First-principles data

Calculations on Ti2Si [I4/mcm] with DFT-r2SCAN yield a minimum Grüneisen parameter of zone-center modes above 50 cm⁻¹ of 1.22, a Grüneisen constant of the highest-wavenumber vibration at the Brillouin zone centre of 1.80, a dω/dP of the highest-frequency Γ-point mode of 5.60 cm⁻¹ per GPa, an ω_max(Γ) without LO-TO splitting of 454 cm^-1, a pressure coefficient of the highest-frequency Raman mode of 3.61 cm⁻¹ per GPa and a bulk modulus B under hydrostatic conditions of 146 GPa. With DFT-HSE06, we obtain for triazidoheptazine [P6_3/m] a theoretical energy gap of 3.74 eV. With DFT-r2SCAN, we obtain for Mg6TiO8 [Fm-3m] a cell volume per atom of 10.0 Å³/atom. Calculations on Cu2ScTe3 [C2/m] with r2SCAN+rVV10 yield a shear modulus G of 21 GPa and an elastic modulus of 53 GPa. Calculations on Ca7Sb3O2 [Cmmm] with vdW-DF-cx yield a cell volume per atom of 23.1 Å³/atom. With DFT-r2SCAN, we obtain for Y3AsSe2 [C2/m] a cell volume per atom of 24.2 Å³/atom. Calculations on AgSn2Se3 [Immm] with r2SCAN+rVV10 yield a net magnetization of 0.00 μB per atom. Calculations on In4SbS8 [Cm] with DFT-r2SCAN yield a net transport spin polarization along the majority-spin direction of 0.00 %, a minimum plasma frequency over all directions of 0.07 eV, a plasma frequency maximized over polarization directions of 1.40 eV, a ρλ product of 172.8 10⁻¹⁶ Ω m², a best-axis resistivity scaling figure of merit ρ0 × λ of 59.5 10⁻¹⁶ Ω m² and a √⟨v_F²⟩ of 2.08 10⁵ m/s. With DFT-r2SCAN, we obtain for a Cu7Al(110) slab [Fm-3m] a surface energy per unit area of 1.80 J/m². Calculations on NiGeO3 [R-3] with r2SCAN+U yield a r2SCAN+U BTE phonon MFP at 50% thermal conductivity accumulation at 300 K of 76.3 nm, a relative weight of four-phonon processes in the scattering of heat-conducting phonons at 300 K (r2SCAN+U Boltzmann transport) of 3.1 % and a normalised phonon thermal conductivity κph/κph,bulk at grain size d = 50 nm and T = 300 K (r2SCAN+U) of 43.2 %. Calculations on FeCo5Al4 [R-3m] with Meep, on r2SCAN yield a wire-grid polarisation extinction ratio for 365 nm light of 20.8 dB and a TM transmittance of the wire-grid polarizer at 365 nm of 64 %. With DFT-PBEsol, we obtain for a TaCo3Ga2(01-12) slab [P-3m1] an electron work function of 4.75 eV. Calculations on osmium digermanide [C2/m] with r2SCAN, from the Fermi surface yield an average plasma frequency ωp of 0.77 eV. Calculations on a HfRhSn(10-12) slab [P-62c] with DFT-r2SCAN yield a surface energy per unit area of 1.56 J/m². Calculations on Bi6WO12 [R-3] with DFT-HSE06 yield a theoretical direct gap Eg^dir of 3.67 eV. Calculations on Mg2Sn9O13 [C2/m] with DFT-r2SCAN yield a net magnetization of 0.00 μB per atom.